compound & space group & case & method & remark & result \\
\hline
reaction MoO2(acac)2* → MoO2(acac)* + acac* on Mo(111) & - & acac: acetylacetonate & optB88-vdW//rev-vdW-DF2 & this method puts whole depositions too far uphill & reaction energy relative to isolated adsorbed species, without coadsorbate interactions -1.16 eV \\
a-InGaZnO (In:Ga:Zn = 4:1:1) & - & O atom (bonded to 4 In; 3.42 Å from the defect) at an O vacancy with one H 3.5 Å away (charge -1; as H on metal; the missing O was bonded to 2 In and 1 Ga; the metals nearest to the vacant site are In at 1.7 Å, In at 1.8 Å, In at 2.1 Å, In at 3.0 Å and In at 3.6 Å) & HSE06 on r²SCAN geometries & such values missed their lab check; a learned potential made the glass; it may ionize in a larger cell; metals trap two of the electrons, and in HSE06 such forms are almost never as stable as charge +1; the sign means little, as η is near 1 & ¹⁷O quadrupole coupling C_Q (eQV_zz/h) 3.11 MHz \\
parallel bilayer of GaSe-type InS on SnSe2 with its upper layer shifted 5/12 of the cell's long diagonal from AbC CaaC stacking & - & planes lettered upward from the bottom, anions in caps, common lattice by strain, AbC AbbA at slide fraction 1/3 & r²SCAN+rVV10 & not checked against measurements & energy relative to AbC AbbA stacking 9.87 meV per unit cell; spacing of the atomic planes bounding the van der Waals gap 3.153 Å; potential step (top vacuum minus bottom vacuum) 7.5 mV \\
electron-attachment-induced fragmentation of vapor-phase HfCl$_{3}$(NSi$_{2}$H$_{6}$) into HfCl$_{2}$(NSi$_{2}$H$_{6}$)⁻ and neutral Cl & - & - & CCSD(T)//ωB97X-D3(BJ) & not checked against measurements & 0 K thermochemical limit for the reaction 3.78 eV \\
platinum & Fm$\bar{3}$m & freestanding 1.13-nm-thick (111)-oriented thin film, 5 atomic layers thick, top surface covered by an ordered chlorine overlayer at 7.5 atoms nm⁻² & PBEsol & not checked against measurements; the adsorbed atoms are so close that they probably repel and overlap & E$_{ads}$ per Cl atom (vs. ½ Cl$_{2}$, negative = exothermic, ZPE excluded) -1.00 eV \\
anatase-phase TiO$_{2}$ with 1 Ti replaced by P and 1 O replaced by N in a cell of 16 formula units & - & most stable configuration found, fully relaxed cell & r²SCAN+rVV10 & this method missed its lab check; the rutile cell is partly reconstructed; the rutile cell can't hold a distortion that may lower it; these methods wrongly put other TiO2 phases below rutile & total-energy difference (this phase minus rutile) -11.4 meV per formula unit \\
gas-phase adduct of Ta(CH$_{3}$)$_{3}$Cl$_{2}$ with CH$_{3}$CH$_{2}$OH preceding protonolysis to Ta(CH$_{3}$CH$_{2}$O)(CH$_{3}$)$_{2}$Cl$_{2}$ and CH$_{4}$ & - & 2S+1 = 1 & ωB97X-D3(BJ) & - & distance between the Ta and C atoms whose bond is broken in the reaction 2.18 Å; MBO(Ta–C) for the bond broken during the reaction 1.03; distance between the H and O atoms whose bond is broken in the reaction 0.97 Å; MBO(H–O) for the bond broken during the reaction 0.94; Ta–O distance (bond formed in the reaction) 2.46 Å; MBO of the Ta–O bond that forms in the reaction 0.24 \\
the reaction Ta((CH3)3CN)(HN(CH3)2)(N(CH3)2)(NH)* → Ta((CH3)3CN)(N(CH3)2)(NH)* + HN(CH3)2* on N-terminated ε-TaN(10-11) & - & - & rev-vdW-DF2 & this method missed its lab check; only an estimate, as no saddle converged & forward activation barrier from the adsorbed reactant 0.64 eV \\
a-InZnO (In:Zn = 2:1) & - & In atom (bonded to 5 O; 2.94 Å from the defect) at interstitial H (charge -1; as H on metal; nearest metals Zn at 1.6 Å, Zn at 1.8 Å, Zn at 2.9 Å, In at 2.9 Å and In at 3.1 Å) & HSE06 on r²SCAN geometries & such values missed their lab check, which had only other elements; a learned potential made the glass; usually not the lowest form at this charge & ¹¹⁵In NMR quadrupolar coupling parameter C_Q 143 MHz \\
rutile GeO2 (P42/mnm) with Mo on 4.17% of the Ge sites (1.5×10²¹ cm⁻³) & - & periodic array of neutral dopants, at the undoped r2SCAN lattice, no spin-orbit coupling & LAK on r²SCAN geometries & not checked against measurements & CB group velocity divided by that of the pristine host, corrected for supercell folding and taken at the level one electron per impurity atom would reach 0.90; spectral weight of the unfolded conduction band at the level corresponding to one electron per dopant 84 %; Mo character of the CB (at E$_{F}$ for 1 e⁻ per dopant) 5.8 %; site-projected conduction-band weight (replaced atom, before doping, at the level reached with one electron per dopant) 2.4 % \\
parallel bilayer GaS sliding from the AbbA BccB to the AbbA CaaC configuration & - & layers pressed together at 2 GPa, registry given from bottom to top, anions as capital letters & r²SCAN+rVV10 & not checked against measurements & second-order 2D elastic constant C$_{12}$ of a single sheet 22.9 N/m \\
ZrSiO$_{4}$ in the amorphous state & - & reaction Si-O + H2 → Si-H + H-O of one molecule with one Si-O bond, single site chosen for a low-energy product: bond length 1.67 Å, Si under attack bound to 4 O, departing O bound to 1 Si and 2 Zr with angles of 98° and 105° to that bond & rev-vdW-DF2 on r²SCAN+rVV10 geometries & the same calculation in r2SCAN+rVV10 missed its lab check on reaction energies; a learned potential made the glass; the search is unsure in glasses with a metal & reaction energy ΔE referenced to the isolated molecule and the bare glass, negative if favorable 0.52 eV \\